First-principles data

## hydrogen interstitial (H_i) in low-density amorphous InGaZnO4, density 5.53 g/cc, 168-atom sample no. 2, Fermi level at the conduction band minimum, against ½H2
r²SCAN results
remark: a learned potential made the glass; not checked against measurements; the trap may ionise in a larger cell; includes a lasting rearrangement of the glass
formation energy at the most stable site (charge -1, as a hydroxyl beside two trapped electrons): 0.35 eV

## hydrogenated amorphous silicon carbonitride (a-SiCN:H, 39 at.% H, Si36N22C28H54 cell), reaction Si-C + HCl → Si-Cl + H-C of one molecule with one Si-C bond, at one 1.92 Å bond picked for a low transition state, with the attacked Si bonded to 2 N and 2 C, and the leaving C to 1 H and 3 Si at angles of 93°, 102° and 146° to the bond
r2SCAN on r2SCAN+rVV10 geometries results
remark: barely checked against measurements; the glass is a bond-switching model; probably about 0.2 eV too low, to judge by coupled cluster on molecules; the highest of 2 saddles
transition-state energy (relative to the free gas and the empty glass): 0.17 eV
activation barrier (from the molecule's lowest state beside the bond): 0.30 eV

## Al- and Nb-codoped o-ZrO2 (Pca2₁), Al at 12.5% and Nb at 12.5% of the cation sublattice, stress-free, one quasi-random Zr24Al4Nb4O64 cell
LDA results
mean static permittivity (at fixed strain): 27.0
static permittivity along the long axis a (at fixed strain): 20.8
static permittivity along b (at fixed strain): 29.3
static permittivity along the polar axis c (at fixed strain): 30.9

## gaseous Cu(PH3)⁺, singlet, cation of: (phosphine)copper
ωB97X-D3(BJ) results
Hirshfeld charge on the Cu atom: 0.61 e
Hirshfeld charge on the phosphine ligand: 0.39 e

## AlN, H_i center, charge 0, spin 1/2, about C3v symmetry, nucleus: H with 3 Al at 1.97 Å and 3 N at 2.10 to 2.11 Å, part of the defect and with the most spin
HSE results
remark: this charge is never the stable one
isotropic ¹H hyperfine coupling a: 1156 MHz
axial ¹H hyperfine coupling b (A∥ = a + 2b): 0.06 MHz
net spin on the atom (in its Voronoi cell): 0.542 electrons
net s spin on the atom (in its PAW sphere): 0.302 electrons
net p spin on the atom (in its PAW sphere): 0.002 electrons

## substitutional Cl on the S sublattice next to an adjacent V_S in the same S sublayer of unsupported monolayer 2H-WS2
rev-vdW-DF2 results
remark: a lower bound, as the guest's own compounds aren't counted; not checked against measurements
formation energy when neutral (W-rich, with Cl from Cl2 gas): 1.49 eV
formation energy when neutral (S-rich, with Cl from Cl2 gas): 3.98 eV

## EtCp* + O* → cyclo[C(CH2CH2)CHCHCHCH]* + OH* on Mo(110)
r2SCAN+rVV10//rev-vdW-DF2 results
remark: the same calculation in rev-vdW-DF2 missed its lab check
activation barrier from the separately adsorbed reactants: 1.36 eV

## one Ir atom on free-standing graphene with a divacancy whose 4 rim atoms are replaced by O
r2SCAN+rVV10 results
remark: not checked against measurements; a lower state that displaces an atom of the sheet isn't counted
barrier to pass through the sheet from its deepest site: 1.89 eV

## reaction CH* → C* + H* on Si-terminated hexagonal MoSi2(10-11)
harmonic transition-state theory on optB88-vdW//rev-vdW-DF2 results
remark: the same calculation in rev-vdW-DF2 missed its lab check on barriers
log10 of the forward rate constant in s⁻¹ (200 °C): -3.1
log10 of the forward rate constant in s⁻¹ (300 °C): -0.2
log10 of the forward rate constant in s⁻¹ (400 °C): 1.8
log10 of the backward rate constant in s⁻¹ (300 °C, per site at unit coverages): 0.4

## amorphous In-Ga-O with In:Ga = 1:1, O atom (bonded to 3 In and 1 Ga; 2.52 Å from the defect) at an O vacancy holding two H (charge 0; as two H on metals; the missing O was bonded to 1 In and 2 Ga; nearest metals Ga at 1.9 Å, Ga at 2.0 Å, In at 2.2 Å, In at 3.5 Å and Ga at 3.7 Å)
LAK on r2SCAN geometries results
remark: such values missed their lab check; a learned potential made the glass
quadrupole coupling C_Q of ¹⁷O: 3.03 MHz

## AlMe2Cl adsorbed on hydroxylated α-Al2O3(1-102), with 4.1 terminal OH and 4.1 bridging OH per nm², coverage 0.82 per nm², intact
RPBE-D3//r2SCAN+rVV10 results
remark: not checked against measurements; counts from the monomer, though the vapour can be largely dimers
adsorption energy (negative if bound): -2.04 eV

## bare Cu(111) surface, reaction HfI4 → HfI3* + I* at a full inhibitor layer of butanethiol (bound by BuSH → C4H9S* + ½ H2; 6.1 per nm²), less one molecule per cell,, 1.48 nm² cell
r2SCAN+rVV10 results
remark: includes a rearrangement of the surface; the inhibitors move aside, over an unknown barrier
reacting Hf-I distance at the transition state: 3.66 Å
reacting I-Cu distance at the transition state: 2.76 Å